Simulation summary

Calculations on tetragonal CoPtSbO$_{6}$ (P4$_{2}$nm) with r2SCAN+U yield a magnetization M of 0.0 μB per atom.